zirconia (ZrO2) in P4_2/nmc, under biaxial strain of +2% in the (100) plane, other dimensions fixed
functional: hybrid DFT (HSE06)
calculated smallest valence-to-conduction band gap at the same k-point: 5.705 eV
experiment: ZrO2 (tetragonal, P42/nmc): smallest direct gap = 5.87 eV (film, nanostructure, 5 nm layers in Al2O3 nanolaminate, Al2O3 absorption subtracted, optical transmission and reflection)